According to HSE06+SOC, holes in Mg3WO6 (space group R-3) (remark: The holes are so heavy that they may hop rather than move in bands, which the calculation assumes) has a thermopower S with 1e+18 carriers/cm³ at 900 K of 844 μV/K, a thermopower S with 1e+19 carriers/cm³ at 900 K of 646 μV/K, a thermopower S with 1e+20 carriers/cm³ at 900 K of 447 μV/K and a thermopower S with 1e+21 carriers/cm³ at 900 K of 248 μV/K.
According to r2SCAN+SOC, holes in MgCdTe2 (space group Cm) has a thermopower S with 1e+18 carriers/cm³ at 900 K of 664 μV/K, a thermopower S with 1e+19 carriers/cm³ at 900 K of 466 μV/K, a thermopower S with 1e+20 carriers/cm³ at 900 K of 273 μV/K and a thermopower S with 1e+21 carriers/cm³ at 900 K of 108 μV/K.
According to r2SCAN+SOC, free carriers (electrons) in ordered ZnTe0.25Se0.75 (space group R3m) has a thermopower S with 1e+18 carriers/cm³ at 900 K of -372 μV/K, a thermopower S with 1e+19 carriers/cm³ at 900 K of -194 μV/K and a thermopower S with 1e+20 carriers/cm³ at 900 K of -68 μV/K.
According to HSE06+SOC, free carriers (electrons) in Ca3AsN (space group Pm-3m) has a thermopower S with 1e+18 carriers/cm³ at 900 K of -582 μV/K, a thermopower S with 1e+19 carriers/cm³ at 900 K of -385 μV/K, a thermopower S with 1e+20 carriers/cm³ at 900 K of -199 μV/K and a thermopower S with 1e+21 carriers/cm³ at 900 K of -64 μV/K.
At the r2SCAN+SOC level, electrons in BiAl2Se4 (space group P4/nnc) shows a thermopower S with 1e+18 carriers/cm³ at 900 K of -711 μV/K, a thermopower S with 1e+19 carriers/cm³ at 900 K of -513 μV/K, a thermopower S with 1e+20 carriers/cm³ at 900 K of -313 μV/K and a thermopower S with 1e+21 carriers/cm³ at 900 K of -100 μV/K.
According to HSE06+SOC, free carriers (electrons) in Cs2H6TeO6Cl2 (space group P2_1/c) has a thermopower S with 1e+18 carriers/cm³ at 900 K of -602 μV/K, a thermopower S with 1e+19 carriers/cm³ at 900 K of -404 μV/K, a thermopower S with 1e+20 carriers/cm³ at 900 K of -213 μV/K and a thermopower S with 1e+21 carriers/cm³ at 900 K of -48 μV/K.
According to HSE06+SOC, hole transport in Sr2CrN3 (space group P-1) has a thermopower S with 1e+18 carriers/cm³ at 900 K of 779 μV/K, a thermopower S with 1e+19 carriers/cm³ at 900 K of 580 μV/K, a thermopower S with 1e+20 carriers/cm³ at 900 K of 382 μV/K and a thermopower S with 1e+21 carriers/cm³ at 900 K of 178 μV/K.
According to HSE06+SOC, hole transport in Al2CS (space group I-42d) has a thermopower S with 1e+18 carriers/cm³ at 900 K of 789 μV/K, a thermopower S with 1e+19 carriers/cm³ at 900 K of 591 μV/K, a thermopower S with 1e+20 carriers/cm³ at 900 K of 394 μV/K and a thermopower S with 1e+21 carriers/cm³ at 900 K of 207 μV/K.
At the HSE06+SOC level, free carriers (electrons) in Na2H4Te2O7 (space group P-1) shows a thermopower S with 1e+18 carriers/cm³ at 900 K of -764 μV/K, a thermopower S with 1e+19 carriers/cm³ at 900 K of -565 μV/K, a thermopower S with 1e+20 carriers/cm³ at 900 K of -367 μV/K and a thermopower S with 1e+21 carriers/cm³ at 900 K of -168 μV/K.
According to r2SCAN+SOC, free carriers (electrons) in Sr2BN2F (space group Pnma) has a thermopower S with 1e+18 carriers/cm³ at 900 K of -549 μV/K, a thermopower S with 1e+19 carriers/cm³ at 900 K of -353 μV/K, a thermopower S with 1e+20 carriers/cm³ at 900 K of -176 μV/K and a thermopower S with 1e+21 carriers/cm³ at 900 K of -81 μV/K.
According to r2SCAN+SOC, hole transport in ZrNb3O6 (space group R-3) (remark: The undoped crystal's own electrons and holes change the coefficient by 10 μV/K or more up to 10¹⁸ per cm³ at 900 K, and the second set's often at heavier doping and lower temperature too. Those values hang on the gap, and on giving electrons and holes the same relaxation time. r2SCAN usually makes a gap too narrow. HSE06 gives these bands a gap of 1.93 eV) has a thermopower S with 1e+18 carriers/cm³ at 900 K of 566 μV/K, a thermopower S with 1e+19 carriers/cm³ at 900 K of 537 μV/K, a thermopower S with 1e+20 carriers/cm³ at 900 K of 341 μV/K and a thermopower S with 1e+21 carriers/cm³ at 900 K of 146 μV/K.
According to r2SCAN+SOC, free carriers (electrons) in Tl2P2S6 (space group Immm) has a thermopower S with 1e+18 carriers/cm³ at 900 K of -721 μV/K, a thermopower S with 1e+19 carriers/cm³ at 900 K of -523 μV/K, a thermopower S with 1e+20 carriers/cm³ at 900 K of -325 μV/K and a thermopower S with 1e+21 carriers/cm³ at 900 K of -130 μV/K.